Simulation summary

We ran LC-ωPBE-D3(BJ)/SMD//B3LYP-D4 on the aqueous cleavage of the Si-H bond of Si(NH2)3-H (a cluster model of hydrogen-rich nitride or polysilazane) by OH⁻ (associative attack at 1 molar etchant, with 3 more water molecules included explicitly) (remark: this method missed its lab check) and found that its G(product complex) − G(separated reactants) at 25 °C is -70.0 kJ mol⁻¹.